{"formula": "rutile-type zirconium(IV) oxide", "sg": "#136", "xc": "DFT-PBEsol", "energy relative to the P42/nmc structure [meV/atom]": 50.40}
{"formula": "zirconium disulphide", "sg": "#29", "xc": "DFT-PBEsol", "energy relative to the P42/nmc structure [meV/atom]": -130.3}
{"formula": "anatase hafnium(IV) oxide", "xc": "r2SCAN+D3(BJ)", "energy relative to the P42/nmc structure [meV/atom]": 9.10}